First-principles data

When the reaction N-H* + HfCp2Cl2 → N-Hf(C5H5)Cl2* + CpH (HfCp2Cl2 = dichlorobis(cyclopentadienyl)hafnium) on amorphous Si3N4 with 4.3×10¹⁴ cm⁻² NH2 and 4.3×10¹⁴ cm⁻² NH (1.16 nm² cell) is calculated with ωB97M-V//r2SCAN+rVV10 (remark: not checked against measurements; its edge-sharing tetrahedra may be unusually reactive; one patch of a glass that a learned potential made; the slab has a lower form), the adsorbed-product state energy with respect to the isolated reactants is 0.09 eV, the ΔE_r for non-interacting reactants going to non-interacting products is 0.64 eV, the reaction energy from the separated reactants to the separated products, with the surface annealed is 0.07 eV and the by-product desorption energy is 0.54 eV.

We ran r2SCAN ΔSCF on an In atom (neighbours O at 2.05, 2.08, 2.14, 2.14 and 2.21 Å; nearest metal Ga at 2.93 Å) in amorphous InGaZnO4 (defect-free, quenched sample 4) (remark: not checked against measurements; a learned potential made the glass) and found that its In 3d core-level shift (CLS) from the mean In binding energy in the pristine film is -0.37 eV.

When Al- and Nb-codoped o-HfO2 (Pca2₁), Al at 12.5% and Nb at 12.5% of the cation sublattice (stress-free, one quasi-random Hf24Al4Nb4O64 cell, single domain, axis 1 the long one and 3 along the polarization as counted from fluorite) is calculated with DFT (PBEsol) (remark: not checked against measurements; uncertain, as one strain is very soft), the piezoelectric coefficient d33 is -6.7 pm/V, the piezoelectric coefficient d31 is -20.2 pm/V, the piezoelectric coefficient d32 is -0.5 pm/V, the piezoelectric coefficient d15 is -17.6 pm/V and the piezoelectric coefficient d24 is 0.9 pm/V.

We ran LAK on r2SCAN geometries on an O atom (bonded to 3 In and 1 Zn at 2.13 to 2.28 Å) in amorphous phase of In-Ga-Zn-O with 10:1:1 cation stoichiometry (defect-free, quenched sample 2) (remark: such values missed their lab check; a learned potential made the glass) and found that its ¹⁷O C_Q is 4.18 MHz.

When the bond scission of adsorbed BH2F that gives BHF* and H* on molybdenum (321) is calculated with optB88-vdW//rev-vdW-DF2 (remark: not checked against measurements), the ΔE_r (each adsorbed species calculated separately) is -0.49 eV.

We ran r2SCAN meta-GGA on GaAs:Ge (F-43m, [Ge] = 1.4×10²¹ cm⁻³, 6.25% of the Ga sublattice) (periodic array of neutral dopants, at the undoped r2SCAN lattice, no spin-orbit coupling) (remark: the same calculation in HSE06 missed its lab check; the band is ill-defined at some k-points; the mass is rough, as the band is strongly mixed; the sampled k-points may miss some valleys) and found that its conduction-electron optical mass m_opt is 0.240 m₀ and its Drude plasma frequency is 2.81 eV.

We ran PW6B95-D3(BJ)//ωB97X-D3(BJ) on the gas-phase reaction HCl + Si(OCH3)(OSiH3)3 → CH3OH + SiCl(OSiH3)3 (second reactant: a molecular model of a methoxy group; surface modeled: silica) (remark: not checked against measurements) and found that its ΔH_rxn at 298 K is 16.9 kJ/mol.

When an O self-interstitial in sapphire (aluminum(III) oxide) (charge +1, spin 1/2, about C1 symmetry) is calculated with PBEsol on HSE06 geometries, the N↑ − N↓ summed over all Al atoms is 0.01 electrons and the N↑ − N↓ summed over all O atoms is 0.99 electrons.